Simulation summary

adsorbate-free Cu(111), surface Cu atom (bonded to 9 Cu, and to N of the adsorbate; 0.1 Å above the adsorbate-free surface's top heavy atom; one of 2 alike) beside intact adsorbed N2H4, areal coverage of 1.14 per square nanometer; RPBE ΔSCF on r2SCAN+rVV10 geometries; Cu 2p3/2 core-level binding energy (CLBE, Fermi-level reference, aligned to one measured peak): 932.54 eV; Cu 2p3/2 binding energy shift relative to the substrate peak: -0.27 eV